Simulation summary

| Compound | Space group | System | experiment | Method | Remark | Result |
|---|---|---|---|---|---|---|
| monoclinic LiHBrI | Pm | - | - | PET-MAD-S 1.6 (machine-learned potential) | - | formation energy -0.86 eV per atom |
| BeZn3S4 | P3m1 | - | - | PBEsol | - | bulk modulus B_0 82 GPa |
| AuAlSSe | I212121 | - | - | r2SCAN | - | theoretical density 6.199 g/cc; ⟨d_NN⟩ 2.347 angstrom; unit cell dimension a 5.584 angstrom; lattice parameter b 5.860 angstrom; length of lattice vector c 10.97 angstrom; mean Au-site bond distance (CN = 4) 2.621 angstrom |
| tetragonal RuIn3 | P4_2/mnm | - | - | MACE-MPA-0 (machine-learned potential) | without LO-TO splitting | maximum zone-center phonon frequency (no LO-TO splitting) 224 cm^-1 |
| rhombohedral Hg2Zn3S3Te2 | R3m | - | - | Stillinger-Weber (force field) | - | V/N 24.9 Å³/atom |
| tetragonal RbKS | P4/nmm | - | - | r2SCAN | - | lowest zone-center optical phonon frequency (negative if imaginary) 45.97 cm^-1 |
| wurtzite CdS | P6_3mc | -1.5% [1-100] uniaxial strain | unstrained CdS (P63mc): band gap 2.42 eV (bulk) | r2SCAN | - | calculated minimum direct band gap 1.591 eV |
| cubic Li6PO5I | F-43m | - | - | r2SCAN | - | V/N 11.4 Å³/atom |
| HfZrLiZn | P4mm | - | - | PET-OMat-S (machine-learned potential) | - | lowest zone-center optical phonon frequency (negative if imaginary) 98.14 cm^-1 |
| rhombohedral Ca2LaTaO6 | R-3 | - | - | vdW-DF-cx | - | calculated bandgap energy 3.83 eV |
| cubic MgHfAuZn | F-43m | - | - | LDA | - | calculated bandgap energy 0.00 eV |
| rhombohedral Al5P3Sb2 | R3m | - | - | HISS | - | calculated bandgap energy 1.21 eV |
| tetragonal SrNa2SiTe4 | I-42m | - | - | PBEsol | - | V/N 32.9 Å³/atom |
| monoclinic Pb5SnTe6 | C2/m | (100)-plane biaxial strain: +2.25%, cell clamped out of plane | - | HSE06 | without LO-TO splitting | maximum zone-center phonon frequency (no LO-TO splitting) 101 cm^-1 |
| rhombohedral MgTe | R-3m | (0001) plane strained biaxially by +1% | - | LDA | without LO-TO splitting | maximum zone-center phonon frequency (no LO-TO splitting) 260 cm^-1 |
| monoclinic Ti2HfMoC4 | P2/m | - | - | PET-MAD-S 1.6 (machine-learned potential) | - | formation energy -0.82 eV per atom |